First-principles data

| Compound | Symmetry | System | Method | Result |
|---|---|---|---|---|
| γ-CsPbI3 | Pnma | -2.4% uniaxial strain along [100], other dimensions held | CHGNet 0.3.0+D3(BJ) (machine-learned potential) | lowest optical phonon at the zone centre (negative if imaginary) 14.05 cm⁻¹ |
| Sr2CaInN | P4/mmm | - | DFT-PBEsol | lowest optical phonon at the zone centre (negative if imaginary) 73.83 cm⁻¹; resistivity from phonons at 300 K (in the basal plane) 114.6 μΩ cm; resistivity from phonons at 300 K (along c) 82.39 μΩ cm; electron-phonon coupling constant λ 0.524; electrons' mean free path at 300 K 2.810 nm |